DFT results

Calculations on Au$_{2}$RuTe$_{3}$ (#6) with r²SCAN+rVV10 yield a volume per atom of 23.2 Å3/atom.
Calculations on PtAlNbO6 (P42nm) with r²SCAN yield a volume per atom of 10.5 Å3/atom.
With r²SCAN, we obtain for orthorhombic CFe2HoSi (Cmcm) a ΔH$_{f}$ of -0.46 eV per atom.
With r²SCAN+U, we obtain for Fe$_{3}$V$_{2}$O$_{8}$ (#2) a ΔH$_{f}$ of -2.02 eV per atom.